r2SCAN ΔSCF on r2SCAN+rVV10 geometries gives a surface Rh atom (bonded to H and 9 Rh; level with the adsorbate-free surface's top heavy atom; one of 4 alike) beside reacted H2 (split into 2 × H (on Rh)) on bare Rh(111) (coverage 1.01 per nm²) (remark: other products may be lower) a Rh 3d5/2 BE (vs. EF, one-point calibration to experiment) of 306.77 eV, an EB(Rh 3d5/2) − EB(substrate Rh 3d5/2) of -0.45 eV, an initial-state contribution to the Rh 3d5/2 core-level shift relative to the substrate peak of -0.49 eV and a final-state contribution to the Rh 3d5/2 core-level shift relative to the substrate peak of 0.04 eV.